Computed values

(110) rs-MgO/rs-ZnO SL, 2 and 2 cation planes in turn, stress-free, space group Pmmn, pseudocubic axes a ≤ b, single domain at 0 K and fixed strain by r²SCAN+rVV10 with PBEsol's Born charges and ε∞ (remark: not checked against measurements; r2SCAN+rVV10 misses the rise in permittivity seen in real (Be,Mg)O films) => out-of-plane ε_r between E = ±1 MV/cm 13.7, electric-field-induced polarisation along the stacking direction at 1 MV/cm 1.12 μC/cm2, stored energy density at an out-of-plane field of 1 MV/cm 0.56 J/cm³
WSe2 (P6_3/mmc, hexagonal), 2H, (0001)[2-1-10] shear, all other stress components relaxed by r²SCAN+rVV10 => strain normal to the shear plane at 1.4% shear strain 0.0 %, strain normal to the shear plane at 3.5% shear strain 0.3 %, strain normal to the shear plane at 5.2% shear strain 0.6 %, strain normal to the shear plane at 6.1% shear strain 0.8 %, strain normal to the shear plane at 7% shear strain 1.1 %, strain normal to the shear plane at 7.9% shear strain 1.2 %